r2SCAN-D4//ωB97X-D3(BJ) gives gaseous BMeEt (name: ethyl(methyl)boron) (remark: not checked against measurements) a vertical ionization energy of 7.29 eV, an adiabatic electron affinity of -0.04 eV and an anion vertical detachment energy of 0.17 eV.

PBE0-D3(BJ)//ωB97X-D3(BJ) predicts that gaseous Ir(acac)(cod) (name: (acetylacetonato)(1,5-cyclooctadiene)iridium) (remark: not checked against measurements) has a vertical ionization energy of 6.82 eV, an adiabatic ionization energy of 6.70 eV, an adiabatic electron affinity of 0.31 eV and an anion vertical detachment energy of 0.50 eV.

ωB97M-V//ωB97X-D3(BJ) gives gaseous Hf(NMe2) (name: (dimethylamido)hafnium) (remark: not checked against measurements) a vertical ionization energy of 6.02 eV and an adiabatic ionization energy of 5.90 eV.

r2SCAN-D4//ωB97X-D3(BJ) gives gaseous Hf(OMe)3(SMe) (name: (methanethiolato)trimethoxohafnium) (remark: not checked against measurements) a vertical ionization energy of 8.08 eV and an adiabatic ionization energy of 7.83 eV.

ωB97M-V//ωB97X-D3(BJ) gives gaseous MnCl(CO)2 (name: dicarbonylchloromanganese) (remark: not checked against measurements) a vertical ionization energy of 7.49 eV and an adiabatic ionization energy of 6.92 eV.

ωB97M-V//ωB97X-D3(BJ) predicts that gaseous AlCl2Br (name: bromodichloroaluminium) has a vertical ionization energy of 11.29 eV and an adiabatic ionization energy of 10.85 eV.

PBE0-D3(BJ)//ωB97X-D3(BJ) gives gaseous PhCOOH (name: benzoic acid) a vertical ionization energy of 9.49 eV and an adiabatic ionization energy of 9.26 eV.

CCSD(T)//ωB97X-D3(BJ) gives gaseous GeOCl (name: chlorooxogermanium) (remark: not checked against measurements) a vertical ionization energy of 10.48 eV, an adiabatic ionization energy of 9.35 eV, a vertical electron affinity of 3.17 eV, an adiabatic electron affinity of 3.57 eV and an anion vertical detachment energy of 3.95 eV.

B2GP-PLYP-D3(BJ)//ωB97X-D3(BJ) predicts that gaseous BF3(PMe3) (name: trifluoro(trimethylphosphine)boron) (remark: not checked against measurements) has a vertical ionization energy of 10.24 eV and an adiabatic ionization energy (the cation is in loosely held pieces) of 8.22 eV.

r2SCAN-D4//ωB97X-D3(BJ) predicts that gaseous Si(OMe)3(OEt) (name: ethoxytrimethoxysilane) (remark: not checked against measurements) has a vertical ionization energy of 9.27 eV and an adiabatic ionization energy of 8.99 eV.

r2SCAN-D4//ωB97X-D3(BJ) gives gaseous Ga(OAc) (name: (acetato)gallium) (remark: not checked against measurements) a vertical ionization energy of 9.00 eV and an adiabatic ionization energy of 8.77 eV.

ωB97M-V//ωB97X-D3(BJ) gives gaseous Mo(CO)3(PMe3) (name: tricarbonyl(trimethylphosphine)molybdenum) (remark: not checked against measurements) a vertical ionization energy of 7.21 eV, an adiabatic ionization energy of 6.79 eV, a vertical electron affinity of 0.77 eV, an adiabatic electron affinity of 0.88 eV and an anion vertical detachment energy of 1.02 eV.

ωB97M-V//ωB97X-D3(BJ) predicts that gaseous OsOCl3 (name: trichlorooxoosmium) (remark: not checked against measurements) has a vertical ionization energy of 9.67 eV, an adiabatic ionization energy of 9.43 eV, a vertical electron affinity of 3.10 eV, an adiabatic electron affinity of 3.44 eV and an anion vertical detachment energy of 3.58 eV.

PBE0-D3(BJ)//ωB97X-D3(BJ) predicts that gaseous CoCl2(NHMe2) (name: dichloro(dimethylamine)cobalt) (remark: not checked against measurements) has a vertical ionization energy of 9.02 eV, an adiabatic ionization energy of 8.78 eV, a vertical electron affinity of 1.13 eV, an adiabatic electron affinity (the anion is in loosely held pieces) of 1.41 eV and an anion vertical detachment energy (the anion is in loosely held pieces) of 2.81 eV.

B2GP-PLYP-D3(BJ)//ωB97X-D3(BJ) predicts that gaseous Pt(MeCp)Me (name: methyl(methylcyclopentadienyl)platinum) (remark: not checked against measurements; a ground state's spin is unsure) has a vertical ionization energy of 7.45 eV, an adiabatic ionization energy of 6.87 eV, a vertical electron affinity of 0.86 eV and an adiabatic electron affinity (the anion is rearranged) of 1.35 eV.

PBE0-D3(BJ)//ωB97X-D3(BJ) predicts that gaseous WCl5(C2H4) (name: pentachloro(ethylene)tungsten) (remark: not checked against measurements) has a vertical ionization energy of 8.45 eV, an adiabatic ionization energy of 8.27 eV, a vertical electron affinity of 3.07 eV, an adiabatic electron affinity of 3.35 eV and an anion vertical detachment energy of 3.62 eV.

B2GP-PLYP-D3(BJ)//ωB97X-D3(BJ) predicts that gaseous GeH2(OMe) (name: dihydrido(methoxo)germanium) (remark: not checked against measurements) has a vertical ionization energy of 8.22 eV, an adiabatic ionization energy of 7.20 eV, a vertical electron affinity of 0.96 eV, an adiabatic electron affinity of 1.75 eV and an anion vertical detachment energy of 2.48 eV.

CCSD(T)//ωB97X-D3(BJ) predicts that gaseous Sb2 (name: diantimony) (remark: not checked against measurements) has a vertical ionization energy of 8.64 eV, an adiabatic ionization energy of 8.37 eV, a vertical electron affinity of 1.07 eV, an adiabatic electron affinity of 1.31 eV and an anion vertical detachment energy of 1.19 eV.

ωB97M-V//ωB97X-D3(BJ) predicts that gaseous Pt(PF3) (name: (trifluorophosphine)platinum) (remark: not checked against measurements; unsure, as CCSD(T) disagrees) has a vertical ionization energy of 8.84 eV and an adiabatic ionization energy of 8.50 eV.

r2SCAN-D4//ωB97X-D3(BJ) predicts that gaseous RhOBr (name: bromooxorhodium) (remark: not checked against measurements) has a vertical ionization energy of 9.54 eV, a vertical electron affinity of 2.36 eV, an adiabatic electron affinity of 2.78 eV and an anion vertical detachment energy of 3.15 eV.

CCSD(T)//ωB97X-D3(BJ) gives gaseous ScCl2(SMe) (name: dichloro(methanethiolato)scandium) (remark: not checked against measurements) a vertical ionization energy of 9.60 eV, an adiabatic ionization energy of 8.99 eV, a vertical electron affinity of 1.27 eV, an adiabatic electron affinity of 1.49 eV and an anion vertical detachment energy of 1.74 eV.

ωB97M-V//ωB97X-D3(BJ) predicts that gaseous Rh(O2CH)3 (name: tris(formato)rhodium) (remark: not checked against measurements; far from the other functionals) has a vertical ionization energy of 9.93 eV and an adiabatic ionization energy of 9.76 eV.

r2SCAN-D4//ωB97X-D3(BJ) gives gaseous InMeF(dmp) (name: (3-dimethylaminopropyl)fluoro(methyl)indium) (remark: not checked against measurements) a vertical ionization energy of 8.28 eV and an adiabatic ionization energy of 7.44 eV.

PBE0-D3(BJ)//ωB97X-D3(BJ) predicts that gaseous Mn(MeCp)(CO) (name: carbonyl(methylcyclopentadienyl)manganese) (remark: not checked against measurements) has a vertical ionization energy of 6.45 eV, a vertical electron affinity of 0.32 eV, an adiabatic electron affinity of 0.59 eV and an anion vertical detachment energy of 0.85 eV.

r2SCAN-D4//ωB97X-D3(BJ) gives gaseous SiF3(O2CH) (name: trifluoro(formato)silane) (remark: not checked against measurements) a vertical ionization energy of 11.72 eV, an adiabatic ionization energy of 11.09 eV, an adiabatic electron affinity of 0.57 eV and an anion vertical detachment energy of 2.61 eV.

B2GP-PLYP-D3(BJ)//ωB97X-D3(BJ) predicts that gaseous Mo(CO)4(PH3) (name: tetracarbonyl(phosphine)molybdenum) (remark: not checked against measurements) has a vertical ionization energy of 8.07 eV, an adiabatic ionization energy of 7.85 eV, a vertical electron affinity of 1.38 eV, an adiabatic electron affinity of 1.56 eV and an anion vertical detachment energy of 1.84 eV.

r2SCAN-D4//ωB97X-D3(BJ) gives gaseous MgCp(NCO) (name: (cyclopentadienyl)(isocyanato)magnesium) (remark: not checked against measurements) a vertical ionization energy of 8.81 eV, an adiabatic ionization energy of 8.63 eV, an adiabatic electron affinity of 0.48 eV and an anion vertical detachment energy of 1.34 eV.

ωB97M-V//ωB97X-D3(BJ) predicts that gaseous CoCp2 (name: bis(cyclopentadienyl)cobalt) (remark: the double hybrid and the other functionals disagree; a ground state's spin is unsure) has a vertical ionization energy of 5.74 eV and an adiabatic ionization energy of 5.57 eV.

CCSD(T)//ωB97X-D3(BJ) gives gaseous TeOCl2 (name: dichlorooxotellurium) (remark: not checked against measurements) a vertical ionization energy of 10.74 eV, an adiabatic ionization energy of 10.41 eV, a vertical electron affinity of 0.88 eV and an anion vertical detachment energy of 3.96 eV.

CCSD(T)//ωB97X-D3(BJ) gives gaseous Ga(OH2) (name: aquagallium) (remark: not checked against measurements) a vertical ionization energy of 5.21 eV, an adiabatic ionization energy of 5.12 eV, an adiabatic electron affinity (the anion is in loosely held pieces) of 0.45 eV and an anion vertical detachment energy (the anion is in loosely held pieces) of 0.60 eV.

CCSD(T)//ωB97X-D3(BJ) gives gaseous GeH2(NH3) (name: amminedihydridogermanium) (remark: not checked against measurements) a vertical ionization energy of 7.98 eV, an adiabatic ionization energy of 7.36 eV, an adiabatic electron affinity (the anion is in loosely held pieces) of 0.41 eV and an anion vertical detachment energy (the anion is in loosely held pieces) of 1.29 eV.

PBE0-D3(BJ)//ωB97X-D3(BJ) gives gaseous Ni(allyl)2 (name: bis(allyl)nickel) (remark: not checked against measurements) a vertical ionization energy of 7.24 eV, an adiabatic electron affinity of 0.01 eV and an anion vertical detachment energy of 1.07 eV.